Crystal, Space group, System, Method, Remark, Result
C3Cr2Nb2, C2/m, -, r²SCAN, -, ρ 7.08 g/cm3; E_compound − E_competing phases 5 meV/atom; N(EF) 0.36 per eV per atom
ordered Mg0.2Hg0.8Te, I-4m2, -, HSE06, -, heat of formation -0.43 eV atom⁻¹
Cl2GeY2, R-3m, -, HSE06, -, computed minimum direct energy gap 1.05 eV
Co3Mn, Pmmn, -, r²SCAN, -, heat of formation 0.07 eV atom⁻¹
ordered MgSn0.5Si0.5N2, Pmn21, -, "Kwant, on bands from HSE06 with spin-orbit coupling", -, tunneling resistance-area product (RA) at zero bias 4.6 log₁₀ of Ω cm²; tunneling current density at 0.3 V reverse bias -2.6 log₁₀ of A/cm²
N2SeZr2, P63/mmc, -, r²SCAN, -, shear modulus μ 76 GPa; modulus of elasticity 197 GPa
B3CoV (111) surface, Cmcm, treated as non-magnetic, r²SCAN, -, surface energy σ 2.64 J m⁻²
Fe5Sn, P-3m1, -, r²SCAN, -, magnetic moment 2.18 μ_B/atom
Ba3CrS5, P63/mcm, -, r²SCAN, -, polarization contrast in reflectance at 633 nm 14 points; ⟨ε2^inter⟩ (λ = 800–2500 nm) 0.2; spectrally averaged (700–1350 nm) volume-normalised absorption of a small nanosphere in water 10.4 μm² per μm³; spectrally averaged (400–700 nm) volume-normalised absorption of a small nanosphere in water 5.9 μm² per μm³
Bi3InTe6, R3m, "temperature: 300, bands: hse06, doping: 19", "Boltzmann transport with scattering in proportion to the density of states (r2SCAN's bands fitted to HSE06's, with spin-orbit coupling)", -, "thermoelectric power for 10¹⁹ electrons/cm³ at room temperature in the DOS scattering model -77 uV/K; p-type Seebeck coefficient S (10¹⁹ cm⁻³, 300 K, DOS-proportional scattering) 30 uV/K"
BaCu2O3, Cmmm, -, Boltzmann equation in r2SCAN+U, -, off-diagonal share of the phonon thermal conductivity at room temperature in an r2SCAN+U BTE calculation 3.57 %; mean phonon Γ/ω at room temperature (r2SCAN+U BTE) 2.47 %
BaMgO8Si2Sr2, P-3m1, -, evGW0, -, computed Eg 8.25 eV
BaPtZn2, Cmcm, -, "Ziman's formula (on r2SCAN's electron-phonon coupling, with PBEsol's spin-orbit correction)", -, "temperature coefficient of the phonon-limited resistivity at room temperature (r2SCAN, with any spin-orbit correction) 0.344 % per K"
SmGaO3, Pnma, -, HSE06, 4f levels left out, computed minimum direct energy gap 5.76 eV; computed SOC-corrected band gap 5.69 eV
Be2Te3Zn, Cc, -, r²SCAN, -, heat of formation -0.49 eV atom⁻¹
BeMgP4Si2, I-4, -, r²SCAN, -, ρ 2.36 g/cm3; E_compound − E_competing phases 54 meV/atom; cohesive energy 3.98 eV atom⁻¹